DFT results

Compound & System & Method & Remark & Barrier for the same area of wall without the defect [eV] \\
\hline
180° domain wall on (010) in ferroelectric orthorhombic Pca2_1 Hf$_{0.5}$Zr$_{0.5}$O$_{2}$ with Y substituted for Hf at the wall & with the tetragonal pattern kept and the polar layers in register, cations ordered in planes that alternate along c, at -2% biaxial strain across the polar axis, charge -1, defect at (0, 0, 0) of the non-polar parent's cell, one defect per 53 Å² of wall, wall moving with oxygen staying in its cation tetrahedron & r²SCAN+rVV10 & not checked against measurements & 0.116 \\
N-on-O substitutional defect at the 180° ferroelectric domain wall parallel to (11$\bar{2}$0) in R3c LiNbO$_{3}$ & the Y wall, charge -1, defect at (0.875, 0.25, 0.625) of the non-polar parent's rhombohedral cell, one defect per 82 Å² of wall & r²SCAN+rVV10 & not checked against measurements & 0.212 \\
substitutional La on the Zr site with a paired O vacancy at the 180° domain boundary on the (010) plane in polar Pca2₁ ZrO$_{2}$ & with the tetragonal pattern reversed and the polar layers in register, which is locally Pbca, charge +1, defect at (0, 0, 0) and (-0.25, -0.25, -0.25) of the non-polar parent's cell, 3-fold O site, one defect per 54 Å² of wall, wall moving with oxygen crossing the cation plane & r²SCAN+rVV10 & not checked against measurements & 0.656 \\
Zr in place of Hf at the 180° domain wall on (100) in polar orthorhombic (Pca21) HfO2 & with the tetragonal pattern kept and the polar layers in register, charge 0, defect at (0.5, 0, 0.5) of the non-polar parent's cell, one defect per 51 Å² of wall, wall moving with oxygen staying in its cation tetrahedron & PBEsol on r²SCAN+rVV10 geometries & not checked against measurements; depends on the cell's width & 0.321 \\
Al substituting for Zn at the 180° domain wall on (21$\bar{3}$0) in wurtzite ZnO & an IDB* with a kink every 2½ cells, whose step moves those kinks, charge +1, one defect per 89 Å² of wall & LDA on r²SCAN+rVV10 geometries & not checked against measurements & 0.524 \\
substitutional Al on the Hf site with a paired O vacancy at the 180° domain boundary on the (010) plane in polar Pca2₁ HfO$_{2}$ & with the tetragonal pattern reversed and the polar layers in register, which is locally Pbca, charge +1, defect at (0, 0, 0) and (0.25, -0.25, -0.25) of the non-polar parent's cell, 3-fold O site, one defect per 53 Å² of wall, wall moving with oxygen staying in its cation tetrahedron & r²SCAN on r²SCAN+rVV10 geometries & not checked against measurements & 2.063 \\
180° domain wall on (100) in ferroelectric orthorhombic Pca2_1 HfO$_{2}$ with La substituted for Hf at the wall & with the tetragonal pattern kept and the polar layers in register, charge -1, defect at (0, 0, 0) of the non-polar parent's cell, one defect per 51 Å² of wall, wall moving with oxygen staying in its cation tetrahedron & r²SCAN on r²SCAN+rVV10 geometries & not checked against measurements; depends on the cell's width & 0.321 \\
Ta substituting for Al at the 180° domain wall on (10$\bar{1}$0) in wurtzite AlN & the zigzag inversion boundary IDB*, charge +2, one defect per 185 Å² of wall, wall moving held flat & LDA on r²SCAN+rVV10 geometries & not checked against measurements & 5.791 \\